Simulation summary

1. Zn/Ag(100), single adatom at a close-packed step: transition-state theory on RPBE with r2SCAN+rVV10's prefactor (remark: the same calculation in r2SCAN+rVV10 missed its lab check on barriers) rate per path of hopping on the terrace (25 °C) 1.2e+09 s⁻¹, rate per path of hopping on the terrace (100 °C) 6.3e+09 s⁻¹, rate per path of hopping on the terrace (250 °C) 4.1e+10 s⁻¹, rate per path of hopping on the terrace (400 °C) 1.2e+11 s⁻¹